formula & symmetry & method & field gradient Vzz (Nb) [×10²¹ V/m²] & field gradient's asymmetry (Nb) & quadrupole coupling size (Nb) [MHz] & highest NQR line (Nb) [MHz] \\
\hline
hexagonal NbZn2 & P63/mmc & r²SCAN & -0.59 & 0.00 & 4.56 & 0.760 \\